Computed values

Formula & Space group & System & Method & Remark & Result & observed \\
\hline
LiInSb2 & Pca21 & - & r²SCAN+rVV10 & - & net magnetization 0.00 μB/atom & - \\
triclinic Cu5AgAl6Si11P20Se4 & #1 & no spin & HSE06 & - & calculated minimum direct energy gap 2.00 eV; crystallographic density Dx 3.35 g/cm^3 & - \\
tetragonal PaAu2Sn & #139 & - & r2SCAN & - & calculated energy gap 0.00 eV & - \\
tetragonal YCu6Si2 & #123 & - & r2SCAN & - & rigidity modulus 61 GPa; E 160 GPa & - \\
cubic TaW & #227 & - & G₀W₀@r²SCAN & - & inelastic lifetime τ of 2 eV electrons in the G0W0 approximation 15.5 fs; mean free path for inelastic scattering of 2 eV electrons at the G0W0 level 12.1 nm; mean free path for inelastic scattering of 5 eV electrons at the G0W0 level 1.1 nm; hot-hole lifetime at 2 eV (G0W0) 5.0 fs; inelastic scattering length of holes at 2 eV in the G0W0 approximation 1.7 nm & - \\
LiAgTe6 & P1 & (100) surface & r²SCAN+rVV10 & - & surface formation energy 0.28 J/m2 & - \\
rhombohedral SrPo2O2(BO3)2 & #166 & - & HSE06 & - & calculated energy gap 3.89 eV & - \\
rhombohedral ordered Mg0.75Zn0.25TiO3 & #146 & - & r2SCAN & - & bulk elastic modulus 183 GPa & - \\
orthorhombic MgNiO2 & #74 & - & Boltzmann equation in r²SCAN+U & without scattering by spins & r2SCAN+U Boltzmann-transport phonon thermal conductivity anisotropy factor (highest/lowest direction) at room temperature 1.07; lattice thermal conductivity along the least conductive direction at room temperature (BTE, r2SCAN+U) 36.20 W m⁻¹ K⁻¹; average lattice thermal conductivity at room temperature (r2SCAN+U) 37.8 W m⁻¹ K⁻¹ & - \\
wurtzite LiF & P63mc & - & r2SCAN & - & rigidity modulus 22 GPa; E 58 GPa & LiF (NaCl structure, Fm-3m): Young's modulus 118.64 GPa (polycrystal, 298 K, Voigt-Reuss-Hill average of single-crystal constants, from single-crystal elastic constants); LiF (rock salt, Fm-3m): shear modulus 48.82 GPa (295 K, adiabatic, Hill average from single-crystal constants, ultrasonic pulse) \\
rhombohedral Mg7Ge2Bi2 & #166 & - & Boltzmann equation in r²SCAN & - & proportion of κL due to wave-like phonon tunnelling at room temperature (Boltzmann equation, r2SCAN) 13.47 %; r2SCAN Boltzmann-transport lattice thermal conductivity anisotropy (highest/lowest direction) at room temperature 1.87; smallest principal value of the lattice thermal conductivity tensor at room temperature from the Boltzmann transport equation with r²SCAN 1.14 W m⁻¹ K⁻¹; mean relative phonon linewidth at room temperature (BTE, r2SCAN) 3.39 %; orientationally averaged κ_lat at room temperature from r2SCAN 1.8 W m⁻¹ K⁻¹ & - \\
trigonal Y4Tc6RuRh & #164 & (10-12) surface & r2SCAN & - & work function Φ 3.35 eV & - \\